{"compound": "orthorhombic YF3", "space_group": "Pnma", "system": "Sn on Y's site", "method": "r2SCAN", "nearest-neighbor Sn-F distance (charge state +1) [angstrom]": 2.06, "Sn displacement from the ideal lattice site, charge state +1 [angstrom]": 0.03, "nearest-neighbor Sn-F distance (charge state -3) [angstrom]": 2.23, "Sn displacement from the ideal lattice site, charge state -3 [angstrom]": 0.48}
{"compound": "rutile MgF2", "system": "Sn_{Mg}", "method": "r2SCAN", "nearest-neighbor Sn-F distance (charge state 0) [angstrom]": 2.26, "Sn displacement from the ideal lattice site, charge state 0 [angstrom]": 0.20, "nearest-neighbor Sn-F distance (charge state -1) [angstrom]": 2.28, "Sn displacement from the ideal lattice site, charge state -1 [angstrom]": 0.05}